| Crystal | Method | Remark | Reaction energy with each species adsorbed separately [eV] |
|---|---|---|---|
| RuH(PF3)3* → RuH(PF3)2* + PF3* step on ruthenium/silicon-terminated CsCl-type RuSi(110) | optB88-vdW//rev-vdW-DF2 | this method puts whole depositions too far uphill | -0.04 |